Pb2HfRuO6 (#87) was studied in PBEsol+DMFT, where its largest lasting moment of a d shell in the paramagnet equals 1.664 μB and its largest instantaneous moment of a d shell equals 2.024 μB.
Within PBEsol+DMFT, a neutral S-on-Mo antisite (SMo) (site 1 of 2) in WMo2SnS8 (#156) (36-atom supercell) is found to have a largest lasting moment of a d shell in the paramagnet of 0.096 μB and a largest instantaneous moment of a d shell of 1.763 μB.
Within PBEsol+DMFT, ScFeGa3 (#221) is found to have a largest lasting moment of a d shell in the paramagnet of 0.565 μB and a largest instantaneous moment of a d shell of 1.839 μB.
The (001) facet of Ti2AlO5 (#63) (14.5-Å-thick slab) was studied in PBEsol+DMFT, where its largest lasting moment of a d shell in the paramagnet equals 0.868 μB and its largest instantaneous moment of a d shell equals 1.403 μB.
Lu2MnSe4 (Fd-3m) was studied in PBEsol+DMFT, where its largest lasting moment of a d shell in the paramagnet equals 4.789 μB and its largest instantaneous moment of a d shell equals 4.811 μB.
Within PBEsol+DMFT, Cr incorporated on the Ta sublattice (CrTa) (site 1 of 2) in 6R-TaS2 (1/8 substitution) is found to have a largest lasting moment of a d shell in the paramagnet of 2.779 μB and a largest instantaneous moment of a d shell of 3.084 μB.
The (010) facet of Mo2N3 (#8) (4.3-Å-thick slab) was studied in PBEsol+DMFT, where its largest lasting moment of a d shell in the paramagnet equals 0.164 μB, its largest instantaneous moment of a d shell equals 1.720 μB and its mass enhancement of the quasiparticles equals 1.155.
Ta5Ru (Cmmm) was studied in PBEsol+DMFT, where its largest lasting moment of a d shell in the paramagnet equals 0.000 μB, its largest instantaneous moment of a d shell equals 1.514 μB and its mass enhancement of the quasiparticles equals 1.013.